Relaxed structures from a DFT study of In on Al's site near the interface of amorphous Al2O3 on amorphous InGa3Zn2O8

They can include metastable forms and reference structures, such as a clean host or a free molecule. Learned potentials proposed many of the starting structures, and made any amorphous part.

A periodic cell (Al51Ga30In11O158Zn20), relaxed in HSE06:
270
Lattice="11 0 0 0 11 0 0 0 25.3497" pbc="T T T"
O 7.932 9.532 0.229
Ga 8.267 3.957 0.266
O 0.222 9.948 0.308
In 2.535 4.016 0.482
Zn 3.529 0.779 0.679
Ga 5.484 5.628 0.67
Zn 7.637 0.441 0.827
O 5.854 7.48 1.033
Ga 9.57 9.115 1.004
O 3.646 5.666 1.102
Ga 3.16 7.473 1.125
O 5.775 3.031 1.24
O 8.915 5.46 1.231
In 10.899 6.169 1.216
O 1.341 7.736 1.227
O 8.906 2.812 1.604
O 2.873 2.372 1.695
Zn 10.871 2.868 1.725
O 3.24 10.189 1.735
O 0.322 0.959 1.822
Zn 1.371 10.09 1.946
O 6.278 0.259 2.217
O 8.963 10.555 2.234
O 0.745 4.493 2.33
O 9.825 7.8 2.366
Ga 5.991 1.994 2.641
O 5.941 5.524 2.626
Zn 8.267 6.417 2.828
O 3.871 7.922 2.777
Ga 5.612 7.313 3.121
Ga 10.23 0.395 3.253
Zn 8.569 3.658 3.263
O 7.277 7.967 3.415
Ga 2.784 2.049 3.479
Ga 3.813 9.894 3.455
O 0.334 9.865 3.65
In 7.268 9.988 3.552
Zn 4.801 4.566 3.77
O 4.61 2.52 3.871
O 0.998 6.755 3.929
O 7.215 2.394 3.984
Ga 10.738 8.082 3.958
O 2.781 0.365 4.102
Ga 1.262 4.853 4.073
O 9.972 1.893 4.313
O 8.688 5.196 4.32
Zn 2.869 7.133 4.383
O 5.368 9.853 4.431
O 1.699 2.96 4.597
O 3.121 5.157 4.617
O 5.012 7.237 5.042
O 8.64 10.713 4.987
O 2.918 8.954 5.058
Zn 1.572 10.346 5.153
Ga 8.3 1.549 5.261
Ga 5.503 2.484 5.538
O 5.916 4.289 5.556
O 10.075 8.045 5.651
O 0.548 4.74 5.834
Zn 10.708 2.963 5.862
Ga 4.598 8.87 5.941
O 6.659 1.21 6.199
In 7.814 4.998 6.214
Zn 4.841 5.868 6.321
O 8.762 2.894 6.527
In 2.466 3.876 6.487
Zn 10.76 6.362 6.591
O 4.067 2.457 6.729
In 9.132 9.579 6.71
O 0.577 10.326 6.75
O 4.547 10.453 7.008
O 7.111 9.185 7.236
Ga 6.314 10.821 7.393
O 0.965 2.502 7.45
O 9.191 5.766 7.477
O 1.327 7.081 7.517
O 6.316 6.033 7.603
O 3.672 5.106 7.692
Zn 1.522 0.647 7.755
O 4.238 8.056 7.758
Ga 0.868 8.775 7.808
O 8.861 0.27 8.092
Ga 4.45 1.913 8.431
In 8.022 2.216 8.472
O 10.121 8.883 8.504
O 6.12 1.151 8.737
Zn 2.912 6.715 8.662
In 6.19 7.825 8.747
Ga 3.877 9.774 8.662
O 3.144 0.745 8.883
Ga 5.423 4.841 8.871
O 2.065 9.504 8.947
O 7.106 4.003 9.018
Ga 0.364 2.753 9.212
Zn 8.778 5.122 9.218
O 9.638 3.219 9.525
O 4.488 3.306 9.623
O 5.48 9.676 9.645
O 0.258 0.891 9.724
O 1.614 3.967 9.827
Ga 9.608 10.934 9.782
O 4.864 6.298 9.927
Ga 9.494 7.912 9.921
O 7.777 7.318 9.969
Zn 1.93 0.042 10.352
O 10.051 6.238 10.385
Zn 6.306 0.22 10.566
O 8.228 0.991 10.577
O 2.133 6.917 10.627
Ga 3.092 3.354 10.799
O 9.796 9.473 11.002
In 0.752 5.423 11.146
O 2.986 9.813 11.359
O 2.469 1.768 11.521
In 9.159 2.577 11.646
Zn 7.862 6.29 11.719
Ga 4.453 6.351 11.722
Ga 2.217 8.281 11.887
O 0.006 3.528 11.975
O 3.576 4.66 12.026
O 5.343 1.025 12.06
O 8.229 4.433 12.138
O 6.093 6.877 12.396
Zn 3.693 0.18 12.511
O 10.324 1.105 12.833
Ga 1.103 1.569 12.796
Ga 9.873 9.079 12.841
O 3.518 7.445 12.953
O 8.523 7.813 12.968
O 0.657 8.317 12.997
O 0.643 5.64 13.27
Ga 6.211 1.866 13.393
O 1.993 0.093 13.51
Ga 6.758 8.223 13.502
O 8.051 2.102 13.614
O 6.015 3.67 13.68
Al 0.104 4.044 13.685
Zn 4.133 4.134 13.756
Al 7.861 4.061 13.821
O 6.594 10.012 13.754
O 1.34 2.85 14.062
Al 0.734 7.045 14.269
O 9.75 10.02 14.417
Ga 9.485 0.942 14.568
O 9.59 3.997 14.573
O 7.544 5.574 14.79
Al 3.764 7.465 14.768
O 4.237 5.689 15.021
O 5.557 1.351 15.099
O 5.793 7.594 15.061
O 3.382 9.259 15.066
Al 2.043 10.468 15.118
O 2.127 6.765 15.258
O 10.373 7.29 15.326
Al 6.521 10.834 15.279
O 3.341 3.418 15.502
Al 5.916 5.772 15.596
Al 8.81 6.503 15.708
Al 1.524 2.499 15.833
O 8.112 0.352 15.886
O 10.611 1.877 15.89
Al 2.587 5.111 15.895
Al 9.993 9.005 15.925
O 2.357 0.935 16.038
O 0.728 9.659 16.02
Al 4.853 2.687 16.145
O 0.899 4.263 16.083
O 8.306 8.223 16.057
Al 9.961 3.567 16.36
O 5.896 4.111 16.458
O 5.774 9.804 16.47
Al 6.621 8.213 16.676
Al 4.116 9.334 16.68
O 8.226 2.85 16.893
O 9.116 5.178 16.882
O 6.797 6.369 17.125
O 4.165 7.643 17.052
Al 7.457 4.401 17.254
Al 8.095 1.199 17.442
O 4.421 1.93 17.635
O 2.731 5.293 17.639
O 3.013 10.176 17.646
Al 1.244 9.62 17.738
O 1.666 2.519 17.792
Al 2.796 1.008 17.901
O 10.277 9.115 18.068
O 10.435 3.453 18.203
Al 2.983 6.968 18.169
O 1.521 7.956 18.181
O 6.66 0.609 18.307
Al 1.294 4.319 18.285
O 6.909 8.554 18.403
O 9.455 0.774 18.49
Al 0.038 1.773 18.525
O 1.024 0.178 18.574
O 0.251 5.75 18.56
Al 7.357 6.869 18.846
Al 9.601 5.06 18.891
Al 10.863 7.461 18.864
O 7.688 4.721 18.972
O 9.098 6.869 19.016
Al 5.24 1.552 19.179
Al 6.494 10.083 19.34
Al 9.52 10.198 19.36
O 3.536 0.906 19.641
O 3.524 6.798 19.831
O 4.948 9.311 19.884
O 6.06 6.365 19.971
O 6.001 2.942 20.074
O 1.945 4.214 20.088
O 0.574 1.853 20.226
Al 6.44 4.65 20.314
O 8.01 9.918 20.262
Al 1.093 0.115 20.465
O 5.848 0.512 20.605
O 9.935 4.769 20.622
O 0.265 7.638 20.585
O 2.261 9.717 20.624
Al 4.988 7.71 20.704
Al 3.908 10.504 20.706
O 10.53 10.322 20.751
Al 2.956 5.477 20.863
Al 1.283 3.028 21.264
Al 10.982 6.054 21.404
Al 6.626 1.903 21.471
O 4.398 4.751 21.598
Al 1.819 8.155 21.563
O 7.433 4.703 21.78
O 6.446 8.102 21.816
O 1.728 6.227 21.885
Al 7.638 9.401 21.941
O 8.34 2.233 21.978
O 3.696 8.032 22.014
Al 9.15 4.067 22.131
O 1.109 0.369 22.249
O 2.694 2.499 22.288
O 0.134 3.652 22.426
O 3.99 10.949 22.491
Al 10.7 10.178 22.569
Al 4.161 3.417 22.721
O 9.837 6.146 22.711
O 9.195 9.055 22.693
O 5.658 2.471 22.836
O 7.13 10.953 22.854
O 0.875 8.82 23.049
Al 2.537 0.851 23.055
In 6.608 5.972 23.098
Al 8.443 1.197 23.441
Al 9.349 7.529 23.599
Al 5.432 10.872 23.574
Al 4.214 7.998 23.677
O 10.008 0.435 23.83
O 9.22 3.928 24.005
Al 10.983 3.903 24.133
O 4.944 6.476 24.1
O 7.724 7.278 24.205
O 5.447 9.207 24.184
O 4.056 3.514 24.469
O 2.077 0.605 24.698
O 7.558 1.851 24.818
Al 5.741 2.642 24.837
O 2.873 8.23 24.766
Al 1.047 8.475 24.843
O 5.074 0.93 24.893
O 6.611 4.554 24.883
O 0.935 5.107 24.982
O 10.33 7.738 25.031
Al 0.358 0.768 25.211
O 0.378 2.557 25.153
Al 6.704 8.371 25.154

A periodic cell (Al51Ga30In11O158Zn20, charge -1, net moment 1 μB), relaxed in HSE06:
270
Lattice="11 0 0 0 11 0 0 0 25.3497" pbc="T T T"
O 7.938 9.535 0.217
Ga 8.277 3.974 0.264
O 0.234 9.951 0.305
In 2.535 4.017 0.481
Zn 3.534 0.774 0.68
Ga 5.488 5.614 0.684
Zn 7.654 0.449 0.829
O 5.836 7.474 1.006
Ga 9.577 9.121 1.001
O 3.649 5.668 1.085
Ga 3.178 7.481 1.113
O 5.759 3.039 1.23
O 8.925 5.479 1.208
In 10.915 6.174 1.216
O 1.355 7.728 1.208
O 8.91 2.823 1.589
O 2.873 2.367 1.684
Zn 10.876 2.864 1.731
O 3.243 10.172 1.716
O 0.315 0.956 1.825
Zn 1.374 10.124 1.959
O 6.279 0.269 2.202
O 8.97 10.565 2.215
O 0.761 4.491 2.311
O 9.836 7.807 2.357
Ga 5.993 2.004 2.634
O 5.945 5.527 2.621
Zn 8.28 6.421 2.82
O 3.878 7.918 2.771
Ga 5.617 7.313 3.13
Ga 10.216 0.393 3.277
Zn 8.602 3.644 3.274
O 7.283 7.982 3.367
Ga 3.815 9.886 3.443
Ga 2.788 2.053 3.474
In 7.271 10.002 3.546
O 0.337 9.869 3.652
Zn 4.811 4.569 3.783
O 4.612 2.517 3.864
O 1.002 6.756 3.897
O 7.224 2.401 3.961
Ga 10.743 8.082 3.955
O 2.772 0.358 4.07
Ga 1.268 4.853 4.062
O 9.965 1.935 4.287
O 8.692 5.205 4.305
Zn 2.869 7.134 4.378
O 5.373 9.849 4.412
O 1.703 2.968 4.583
O 3.124 5.167 4.607
O 8.682 10.731 4.947
O 5.036 7.234 5.035
O 2.933 8.952 5.046
Zn 1.586 10.345 5.16
Ga 8.294 1.561 5.254
Ga 5.488 2.479 5.545
O 5.912 4.284 5.547
O 10.074 8.041 5.643
O 0.543 4.752 5.816
Zn 10.694 2.979 5.869
Ga 4.617 8.87 5.935
O 6.649 1.186 6.157
In 7.817 5.007 6.204
Zn 4.845 5.87 6.324
O 8.745 2.907 6.519
In 2.458 3.886 6.494
Zn 10.763 6.366 6.598
O 4.05 2.45 6.725
In 9.14 9.587 6.7
O 0.592 10.32 6.757
O 4.554 10.454 6.998
O 7.111 9.179 7.202
O 0.952 2.518 7.44
Ga 6.326 10.822 7.391
O 9.194 5.768 7.477
O 1.328 7.079 7.529
O 6.328 6.024 7.597
Zn 1.518 0.67 7.742
O 3.679 5.108 7.692
O 4.252 8.052 7.737
Ga 0.873 8.776 7.828
O 8.842 0.274 8.075
Ga 4.441 1.91 8.43
In 8.02 2.231 8.479
O 10.121 8.901 8.519
Ga 3.884 9.771 8.649
O 6.118 1.158 8.723
Zn 2.926 6.721 8.661
In 6.205 7.824 8.735
O 3.138 0.732 8.879
Ga 5.429 4.84 8.878
O 2.085 9.462 8.977
O 7.109 4.014 9.066
Ga 0.362 2.755 9.211
Zn 8.78 5.135 9.222
O 9.637 3.229 9.531
O 4.487 3.301 9.624
O 5.488 9.674 9.633
O 0.257 0.886 9.716
O 1.619 3.968 9.825
Ga 9.603 10.922 9.766
O 4.866 6.307 9.918
Ga 9.5 7.914 9.933
O 7.783 7.308 9.974
Zn 1.919 0.024 10.343
O 10.067 6.242 10.393
Zn 6.311 0.219 10.559
O 8.226 0.984 10.576
O 2.182 6.911 10.661
Ga 3.093 3.353 10.8
O 9.794 9.468 11.02
In 0.769 5.426 11.142
O 2.983 9.825 11.383
O 2.471 1.772 11.536
In 9.149 2.574 11.636
Zn 7.843 6.281 11.718
Ga 4.419 6.368 11.707
Ga 2.215 8.295 11.906
O 0.009 3.514 11.97
O 3.571 4.664 12.029
O 5.348 1.029 12.062
O 8.238 4.434 12.165
O 6.072 6.875 12.397
Zn 3.681 0.211 12.507
Ga 1.092 1.583 12.797
Ga 9.862 9.071 12.85
O 10.314 1.114 12.855
O 3.513 7.453 12.977
O 8.514 7.798 12.993
O 0.657 8.319 13.02
O 0.636 5.635 13.277
Ga 6.21 1.864 13.398
O 1.983 0.11 13.523
Ga 6.745 8.216 13.498
O 8.046 2.104 13.643
O 6.012 3.667 13.705
Al 0.082 4.041 13.666
Zn 4.134 4.14 13.752
Al 7.859 4.051 13.839
O 6.591 10.005 13.767
O 1.314 2.859 14.085
Al 0.735 7.038 14.276
O 9.742 10.014 14.43
Ga 9.481 0.939 14.578
O 9.594 4.004 14.596
O 7.541 5.563 14.811
Al 3.76 7.463 14.78
O 4.233 5.685 15.035
O 5.554 1.345 15.109
O 5.791 7.588 15.072
O 3.374 9.26 15.081
Al 2.035 10.469 15.12
O 2.124 6.757 15.273
O 10.377 7.282 15.34
Al 6.518 10.831 15.286
O 3.336 3.413 15.506
Al 5.911 5.767 15.604
Al 8.813 6.496 15.71
Al 1.515 2.495 15.846
O 8.108 0.347 15.899
O 10.604 1.874 15.919
Al 2.595 5.105 15.905
Al 9.991 8.998 15.929
O 2.35 0.931 16.05
O 0.724 9.657 16.03
Al 4.849 2.683 16.145
O 0.908 4.259 16.146
O 8.308 8.211 16.073
Al 9.954 3.565 16.376
O 5.885 4.107 16.475
O 5.773 9.8 16.481
Al 6.619 8.206 16.683
Al 4.114 9.336 16.689
O 8.217 2.852 16.907
O 9.11 5.178 16.899
O 6.784 6.364 17.139
O 4.161 7.646 17.058
Al 7.447 4.404 17.266
Al 8.091 1.199 17.448
O 4.418 1.925 17.638
O 2.741 5.293 17.649
Al 1.243 9.618 17.743
O 3.011 10.174 17.66
O 1.663 2.509 17.807
Al 2.792 1.005 17.907
O 10.274 9.112 18.079
O 10.425 3.45 18.217
Al 2.98 6.968 18.171
O 1.517 7.954 18.187
O 6.656 0.605 18.311
Al 1.283 4.321 18.259
O 6.907 8.546 18.411
O 9.45 0.774 18.498
Al 0.035 1.771 18.526
O 1.017 0.172 18.581
O 0.244 5.75 18.562
Al 9.595 5.061 18.897
Al 7.352 6.857 18.856
Al 10.859 7.459 18.87
O 7.673 4.729 18.986
O 9.094 6.869 19.031
Al 5.237 1.546 19.18
Al 6.491 10.076 19.34
Al 9.521 10.198 19.363
O 3.532 0.907 19.647
O 3.521 6.802 19.832
O 4.939 9.311 19.873
O 6.051 6.366 19.982
O 6.006 2.929 20.072
O 1.937 4.213 20.079
O 0.566 1.849 20.23
Al 6.41 4.647 20.33
O 8.01 9.924 20.26
Al 1.09 0.114 20.467
O 5.843 0.502 20.605
O 9.932 4.767 20.626
O 0.269 7.631 20.591
O 2.257 9.716 20.622
Al 4.987 7.716 20.703
Al 3.904 10.501 20.706
Al 2.957 5.47 20.848
O 10.529 10.319 20.756
Al 1.283 3.029 21.257
Al 10.988 6.045 21.41
Al 6.629 1.889 21.469
O 4.41 4.73 21.559
Al 1.821 8.152 21.563
O 7.429 4.699 21.78
O 6.444 8.121 21.805
O 1.738 6.22 21.884
Al 7.64 9.408 21.939
O 8.344 2.23 21.972
O 3.695 8.044 22.007
Al 9.145 4.058 22.125
O 1.111 0.367 22.25
O 2.696 2.499 22.278
O 0.139 3.654 22.422
O 3.988 10.949 22.489
Al 10.703 10.178 22.573
Al 4.165 3.414 22.709
O 9.842 6.15 22.713
O 9.196 9.059 22.691
O 5.661 2.47 22.827
O 7.131 10.963 22.845
O 0.878 8.819 23.047
Al 2.539 0.855 23.055
In 6.617 5.965 23.107
Al 8.446 1.2 23.441
Al 9.355 7.535 23.599
Al 5.433 10.872 23.569
Al 4.222 7.998 23.668
O 10.008 0.436 23.829
O 9.219 3.923 23.993
Al 10.983 3.902 24.13
O 4.932 6.464 24.063
O 7.727 7.284 24.197
O 5.455 9.208 24.174
O 4.057 3.518 24.454
O 2.078 0.613 24.697
O 7.552 1.85 24.811
Al 5.74 2.641 24.832
O 2.884 8.24 24.754
Al 1.056 8.479 24.845
O 5.067 0.934 24.881
O 6.617 4.558 24.881
O 0.939 5.106 24.968
O 10.336 7.747 25.026
O 0.371 2.555 25.149
Al 0.361 0.769 25.217
Al 6.709 8.374 25.152
